Calculated properties

1. H-loss channel forming GeH(NH2)⁻ in DEA to gaseous GeH2(NH2): CCSD(T)//ωB97X-D3(BJ) (remark: not checked against measurements) thermochemical threshold energy at 0 K 1.54 eV
2. the gas-phase dissociative electron attachment e⁻ + Al(iPr)2 → Al(iPr) + iPr⁻: B2GP-PLYP-D3(BJ)//ωB97X-D3(BJ) (remark: not checked against measurements) thermochemical threshold energy at 0 K 1.79 eV
3. the gas-phase dissociative ionization e⁻ + RhMe(CO)2 → RhMe(CO)⁺ + CO + 2 e⁻: CCSD(T)//ωB97X-D3(BJ) (remark: not checked against measurements) thermochemical threshold energy at 0 K 9.34 eV
4. gas-phase dissociative electron attachment e⁻ + AsH2(NHtBu) → AsH(NHtBu) + H⁻: r²SCAN-D4//ωB97X-D3(BJ) (remark: not checked against measurements) thermochemical threshold energy at 0 K 2.05 eV